Computed values

murdochite-type Ni<sub>6</sub>MnO<sub>8</sub>
functional: Boltzmann equation in the hybrid HSE06
remark: without scattering by spins
κ<sub>ph</sub> anisotropy ratio (max/min, 300 K, HSE06-BTE): 1.00
lattice thermal conductivity along the least conductive direction at 300 K (BTE, HSE06): 14.75 W/(m·K)
directionally averaged HSE06 κ<sub>L</sub> at 300 K: 14.8 W/(m·K)

Rb<sub>2</sub>CrO<sub>3</sub> (space group C2/c)
functional: r2SCAN with the gap of HSE06, with independent particles
Im(ñ) of the film at 365 nm: 0.01
Re(ñ) of the film at 365 nm: 1.96

BaAu<sub>2</sub>SiSe<sub>4</sub> (space group I222)
functional: hybrid DFT (HSE06)
computed bandgap: 1.65 eV

Nb<sub>3</sub>SbTe<sub>3</sub> (space group P6<sub>3</sub>/m)
functional: DFT (r2SCAN)
bulk modulus B: 68 GPa

Ba3ZnO4 (space group R-3c), temperature: 300
functional: hybrid DFT (HSE06)
lattice thermal conductivity along the most conductive direction at 300 K from the Boltzmann transport equation with HSE06: 1.61 W/(m·K)
average isotopically pure lattice thermal conductivity at 300 K (BTE, HSE06): 1.57 W/(m·K)
four-phonon scattering rate normalized to the total rate for heat-carrying phonons at 300 K (BTE at the HSE06 level): 14.0 %
cutoff MFP giving half of the total lattice thermal conductivity at 300 K by the BTE with the HSE06 hybrid functional: 8.4 nm
lattice thermal conductivity along the a axis at 300 K from the Boltzmann transport equation with HSE06: 1.55 W/(m·K)
lattice thermal conductivity along the b axis at 300 K from the Boltzmann transport equation with HSE06: 1.55 W/(m·K)

Ag<sub>2</sub>ZnSiTe<sub>4</sub> (space group I-42m)
functional: Boltzmann equation in r2SCAN+rVV10
proportion of κ<sub>L</sub> due to wave-like phonon tunnelling at 300 K (Boltzmann equation, r2SCAN): 8.65 %
ratio of largest to smallest principal lattice thermal conductivity at 300 K from the phonon Boltzmann equation at the r²SCAN level: 1.51
lowest directional κ<sub>L</sub> at 300 K (r2SCAN, phonon BTE): 0.92 W/(m·K)
average phonon linewidth-to-frequency ratio at 300 K from the Boltzmann transport equation with r2SCAN: 4.07 %
r2SCAN BTE lattice thermal conductivity at 300 K, averaged over x, y and z: 1.24 W/(m·K)

Sc<sub>3</sub>SeS<sub>2</sub> (space group Immm), (103) slab
functional: DFT (r2SCAN)
WF: 2.87 eV

Hf<sub>6</sub>O (space group R-3)
functional: Ziman's formula (on r2SCAN's electron-phonon coupling, with PBEsol's spin-orbit correction)
phonon-limited TCR at 300 K (r2SCAN, including any SOC correction): 0.351 % per K

RbZn<sub>4</sub>P<sub>3</sub> (space group P4/mmm)
functional: hybrid DFT (HSE06)
computed smallest direct band-gap energy E<sub>g</sub>,dir: 0.99 eV

Ti<sub>3</sub>Pd<sub>2</sub> (space group I4/mmm), no spin
functional: DFT (r2SCAN)
E<sub>f</sub>: -0.47 eV per atom

LaCoSiN (space group P4/nmm)
functional: DFT (r2SCAN)
average interband ε<sub>2</sub> from 800 to 2500 nm: 9.0
average C<sub>abs</sub>/V of a small sphere in water (λ = 700–1350 nm): 9.0 μm² per μm³
average C<sub>abs</sub>/V of a small sphere in water (λ = 400–700 nm): 13.9 μm² per μm³

eta-Ti<sub>3</sub>NiAl<sub>2</sub>N
functional: DFT (r2SCAN)
E<sub>f</sub>: -1.04 eV per atom

MnRu3 (space group P63/mmc), (0001) surface
functional: DFT (r2SCAN)
surface energy: 2.41 J m⁻²

Ge<sub>4</sub>SiS<sub>6</sub> (space group Cc)
functional: r2SCAN+rVV10
computed bandgap: 1.72 eV

InGaTe (space group Imma)
functional: hybrid DFT (HSE06)
atomic volume: 29.0 Å³/atom

CuInSiS4 (space group I-4)
functional: derived from AMSET without the carriers' screening of phonons (r2SCAN's bands fitted to HSE06's, with spin-orbit coupling), and from the phonons' Boltzmann equation (r2SCAN+rVV10)
maximum p-type thermoelectric figure of merit at 600 K (κ<sub>L</sub> scaled from 300 K): 0.148

Zr3NbC4 (space group R-3m)
functional: Meep, on r2SCAN
extinction ratio of the wire grid at 365 nm: 29.0 dB
optical transmission through the wire-grid polarizer (WGP) at 365 nm: 65 %

BaMg<sub>2</sub>P<sub>2</sub> (space group P-3m1)
functional: PBEsol, with HSE06's band energies
hole transport relaxation time τ<sub>h</sub>: 18 fs
μ<sub>h</sub> along c (tetragonal, trigonal or hexagonal): 33 cm2/V·s
hole mobility along the highest-mobility axis (full matrix elements): 48 cm2/V·s
absolute value of the Seebeck coefficient S at p = 10¹⁸ cm⁻³ (p-type, same model): 490 μV/K
valence-band DOS mass m*<sub>DOS</sub> based on HSE06 band energies: 1.00 m_e
electron mobility perpendicular to the c axis in a tetragonal, trigonal or hexagonal crystal: 100 cm2/V·s

Ba4FeTaO8 (space group Cmmm)
functional: r2SCAN+U
largest local moment: 4.00 Bohr magnetons
J<sub>s</sub>: 0.00 T
energy of the lowest non-ferromagnetic order relative to the ferromagnetic state: -13 meV per magnetic atom

Tl2MnSnTe4 (space group I-42m)
functional: DFT (r2SCAN)
E<sub>f</sub>: -0.40 eV per atom

HfCu<sub>4</sub>Be (space group R3m)
functional: the Boltzmann equation for a metal (on r2SCAN's electron-phonon coupling, with PBEsol's spin-orbit correction)
conduction-electron mean free path at 300 K calculated with r2SCAN plus any correction for spin-orbit interaction: 51.4 nm
phonon contribution to the electrical resistivity at 300 K: 17.47 micro-ohm cm
300 K resistivity of 8-nm-wide square nanowires from r2SCAN, corrected for spin-orbit interaction where applicable: 102.2 micro-ohm cm
Drude relaxation time at 300 K (r2SCAN, with any spin-orbit correction): 83.3 fs
ρ<sub>max</sub>/ρ<sub>min</sub> over directions (r2SCAN, SOC-corrected where applicable): 1.07
phonon-limited resistivity at 300 K along the most conductive direction (r2SCAN, with any spin-orbit correction): 17.07 micro-ohm cm

Li<sub>2</sub>SiSe<sub>3</sub> (space group Cmc2<sub>1</sub>), (310) slab
functional: DFT (r2SCAN)
surface energy: 0.36 J m⁻²

CdSnGeAsP (space group P1), (001) surface, another cut
functional: DFT (r2SCAN)
remark: may be polar
surface energy: 0.71 J m⁻²

SrPdTeO<sub>6</sub> (space group P-31c)
functional: r2SCAN+rVV10
density: 5.54 g/cc
energy relative to the most stable decomposition products: -59 meV/atom
cohesion energy: 4.46 eV per atom